Calculated properties

crystal & system & functional & remark & ΔE$_{B}$(Hf 4f7/2) relative to the substrate line [eV] & initial-state term of ΔE$_{B}$(Hf 4f7/2) relative to the substrate line [eV] & relaxation contribution to the Hf 4f7/2 chemical shift with respect to the substrate peak [eV] \\
\hline
bare monoclinic HfO2(-111) & surface Hf atom (bonded to 6 O, and to N of the adsorbate; 0.9 Å below the adsorbate-free surface's top heavy atom; one of 2 alike) beside intact adsorbed Sn(NMe2)4, coverage 0.76 per nm² & r2SCAN ΔSCF on r2SCAN+rVV10 geometries & its lab check passed, but had no case like this; less sure for a transition metal in a compound & -0.22 & -0.23 & 0.01 \\